Computed values

1. diamond cubic Si (space group Fd-3m, no. 227), interstitial tantalum (Ta(i)), charge 0, spin 1/2, about C3v symmetry, nucleus: Si with 4 Si at 2.32 to 2.48 Å and 1 Ta at 2.46 Å, 2.46 Å from the atom with the most spin, mean of 3 alike: DD-PBE0 on HSE06 geometries (remark: sensitive to the k-mesh) net unpaired spin inside the atomic Voronoi polyhedron 0.025 electrons